Ge(100)-p(2×2) (clean, buckled dimers), O atom (bonded to Mo) of intact adsorbed MoOCl4, adsorbate coverage of 0.78 per nm² / r2SCAN+rVV10 (remark: at best metastable, as a reacted form is lower) / bond length O-Mo 1.63 Å / height above the adsorbate-free surface's top heavy atom 3.5 Å
W(110) surface with a 1/2 ML (2×1) oxygen overlayer in threefold sites, O atom (in ClMoO2; bonded to Mo, and to 3 W of the surface) of reacted MoO2Cl2 (split into ClMoO2 (on W) and Cl (on W)), adsorbate coverage of 0.88 per nm² / r2SCAN+rVV10 (remark: other products may be lower) / bond length O-Mo 2.06 Å / shortest bond length O-W (to the surface) 2.07 Å / longest bond length O-W (to the surface) 2.44 Å / height above the adsorbate-free surface's top heavy atom 0.3 Å